Simulation summary

r2SCAN meta-GGA gives ScTi2AlN [No. 123] a density of states at the Fermi energy of 0.77 per eV per atom.
r2SCAN meta-GGA gives RaYbSi4N7 [No. 186] a ⟨V_Bader⟩(Ra) of 23.6 Å3, a ⟨V_Bader⟩(Yb) of 12.2 Å3, a ⟨V_Bader⟩(Si) of 3.5 Å3 and a ⟨V_Bader⟩(N) of 15.3 Å3.
r2SCAN meta-GGA predicts that Sc3PdN [No. 221] has a magnetic moment per atom of 0.26 μB/atom.
r²SCAN+U predicts that KPuO(AsO4) [No. 15] has an E_above_hull of 14 meV atom⁻¹ and a D_calc of 5.59 g cm⁻³.